DFT results

| crystal | system | method | A$_{iso}$(¹³C) [MHz] | b(¹³C) (where A∥ = a + 2b) [MHz] | integrated spin magnetization in the atom's Voronoi volume [electrons] |
|---|---|---|---|---|---|
| 3C-CSi | vacancy–H complex (V$_{Si}$–H$_{i}$), 3C polytype, charge -1, spin 1, about C3v symmetry, nucleus: C with 4 Si at 1.88 to 1.91 Å, 2.97 Å from the atom with the most spin, mean of 6 alike | PBEsol on HSE06 geometries | 6.24 | 1.92 | 0.036 |